Computed values

## aluminum antimonide AlSb, Ti dopant on an Al site, defect charge -1, spin magnetic moment 2 μB
DFT-PBEsol results
remark: its small supercell probably lowers the symmetry
on-site spring constant k_min of titanium in the most compliant direction: 8.8 eV/Å²
Ti self-force constant in the principal direction of intermediate stiffness: 8.8 eV/Å²
on-site force constant of Ti along the stiffest direction: 8.9 eV/Å²